Calculated properties

Q: What does a collision-limit estimate on r2SCAN-D4//PBE0-D3(BJ) give for the gas-phase reaction Fe(CO)4(CNMe) → Fe(CO)4 + CNMe (CNMe: methyl isocyanide) (remark: not checked against measurements; a ground state's spin is unsure)?
A: The log10 of an upper bound on the high-pressure rate constant in s⁻¹ at 200 °C is -2.8 and the log10 of an upper bound on the high-pressure rate constant in s⁻¹ at 300 °C is 1.1.